compound	case	theory	phonon frequency at 50% of cumulative κ_lat (grain size 100 nm) [cm-1]	phonon frequency at 90% of cumulative κ_lat (grain size 100 nm) [cm-1]
metavariscite-type InPO4·2H2O	T = 300 K	r2SCAN	58	116